First-principles data

Formula	Space group	Method	States at Fermi level with spin-orbit coupling [per eV per atom]	Cohesive energy with spin-orbit coupling [eV/atom]
WNi2Rh3	Cmmm	r2SCAN meta-GGA	0.77	5.53